α-cristobalite SiO2(101) with 4.9 NH2 per nm², band of the rock of NH2 bonded to Si (mixed with the motion of the slab's own bonds; 3 modes per cell) at the reacting site before the step N-H* + Hf(NEtMe)4 → N-Hf(NEtMe)3* + HNEtMe, 1.6 nm² cell
functional: r2SCAN+rVV10
remark: one of several forms of this termination
contrib. of named motion to band: 80 %